DFT results

Crystal; Symmetry; System; Functional; Result
Cu3Ga2; C2/m, monoclinic; -; WC; DOS near EF (about ±0.2 eV) 0.266 states/eV per atom
Ti3Rh; Pm-3m, cubic; -; TASK; "DOS near EF (about ±0.2 eV) 1.328 states/eV per atom; average electron speed at the Fermi level 2.782 10⁵ m/s"
Ru2NiAl3; P-3m1; at 7.5 GPa; HSE12s; DOS near EF (about ±0.2 eV) 0.173 states/eV per atom
Ti4Ru3Al; P4/mmm, tetragonal; -; HISS; DOS near EF (about ±0.2 eV) 0.357 states/eV per atom
TiTeH2; R-3m, rhombohedral; at the lattice parameters of HfTeH2; r²SCAN+rVV10; DOS near EF (about ±0.2 eV) 0.170 states/eV per atom
Nb2Ti2CN3; P2/m, monoclinic; -; DFT-r2SCAN; DOS near EF (about ±0.2 eV) 0.454 states/eV per atom
CsCl-type AuMg; -; +1.5% isotropic strain within the (001) plane; WC; "DOS near EF (about ±0.2 eV) 0.281 states/eV per atom; average electron speed at the Fermi level 13.65 10⁵ m/s; ΔE vs. the undeformed cell 1.524 meV per atom; mean in-plane stress σ∥ (positive = tensile) 1.329 GPa"
MgLa2YN; P4/mmm, tetragonal; -; AM05; DOS near EF (about ±0.2 eV) 1.144 states/eV per atom